Computed values

We ran r2SCAN on Cu and Nb on each other's sites in monoclinic Nb₁₃CuO₃₃ (C2/m) (charge: 0) (remark: ends as another defect, in which an exchanged atom lies far from the site that it was given) and found that its formation energy of a close antisite pair is 3.77 eV.

When Mn and Pd on each other's sites in L10 PdMn (P4/mmm) (charge: 0) is calculated with r2SCAN, the formation energy of a close antisite pair is 1.37 eV.